Computed values

Crystal	Space group	Theory	Bulk modulus B [GPa]
Ba$_2$Sr$_3$Pd	Immm	HSE06 hybrid DFT	13
Rb$_3$VO$_4$	P-43m	GGA-PBEsol	35
SrPtSi$_3$	I4mm	PET-OMAD-S (machine-learned potential)	99
MoB4	P63/mmc	PET-OMAD-S (machine-learned potential)	261
HgZnSi2Bi4	I-4	GGA-PBEsol	44
CdZn$_5$STe$_2$Se$_3$	Cm	PET-OMAD-S (machine-learned potential)	56
Hf2Ti2Al3	P6/mmm	GGA-PBEsol	118
ScAgAlSn	Pmmm	PET-OMat-S (machine-learned potential)	75
RbNiPF$_6$	P3	GGA-PBEsol	8
ScZrZnCd	I4/mmm	PET-MAD-S 1.6 (machine-learned potential)	82
YScInN$_3$	P3m1	PET-MAD-S 1.6 (machine-learned potential)	173
Au2TeSe	Cmc21, orthorhombic	GGA-PBEsol	51